DFT results

La3N2 (Immm, orthorhombic); DFT (r2SCAN) (remark: the magnetic order is undecided); largest atomic moment 0.03 μB; magnetisation 0.04 T; size of the spin polarisation at Fermi level 3 %
BaAg2Sn2 (I4/mmm, tetragonal); DFT (r2SCAN); least plasma energy over polarisations 4.64 eV; ratio of the second-greatest to the greatest of the three principal plasma energies 0.77